PBEsol + dilute-defect thermodynamics run on Ru2Si (Pnma, orthorhombic), off-stoichiometric, +0.2 at.% Ru (remark: the same calculation in r2SCAN missed its lab check on diffusion in compounds) finished: effective Arrhenius activation energy at 300 °C for vacancy-mechanism diffusion along [010] via V_Ru, vacancy formation included = 3.60 eV, effective Arrhenius activation energy at 300 °C for vacancy-mechanism diffusion along [010] via V_Si, vacancy formation included = 3.69 eV, E_a^eff (Ru_i, b axis, 300 °C), formation + migration = 4.48 eV